First-principles data

hexagonal GaN (P63mc) in which Be substitutes for 1.39% of the Ga (dopant concentration 6.1×10²⁰ cm⁻³), periodic dopants in charge state q = 0, undoped lattice parameters from r2SCAN, w/o SOC
functional: LAK on r²SCAN geometries
remark: not checked against measurements
scattering potential of the dopant for valence band holes (product of cell volume and r.m.s. matrix element, wave vector change 0.40 Å⁻¹, 0.08 eV from the band edge): 46 eV Å³

Ge (Fd-3m) with In on 1.56% of the Ge sites (6.8×10²⁰ cm⁻³), periodic array of neutral dopants, at the undoped r2SCAN lattice, no spin-orbit coupling, conduction band edge taken at L
functional: HSE06 on r²SCAN geometries
remark: not checked against measurements
scattering potential of the dopant for valence band holes (product of cell volume and r.m.s. matrix element, wave vector change 0.55 Å⁻¹, 0.38 eV from the band edge): 95 eV Å³

GaAs (F-43m) with Zn on 3.12% of the Ga sites (6.9×10²⁰ cm⁻³), periodic array of neutral dopants, at the undoped r2SCAN lattice, no spin-orbit coupling
functional: LAK on r²SCAN geometries
remark: not checked against measurements
scattering potential of the dopant for valence band holes (product of cell volume and r.m.s. matrix element, wave vector change 0.55 Å⁻¹, 0.27 eV from the band edge): 46 eV Å³

bulk InAs (F-43m) in which 3.12% of the arsenic sites are occupied by silicon (impurity density 5.6×10²⁰ cm⁻³), regular array of uncharged dopant atoms, r2SCAN+rVV10-optimized cell of the undoped host, spin-orbit effects omitted
functional: TASK on r²SCAN geometries
remark: not checked against measurements
scattering potential of the dopant for valence band holes (product of cell volume and r.m.s. matrix element, wave vector change 0.52 Å⁻¹, 0.24 eV from the band edge): 75 eV Å³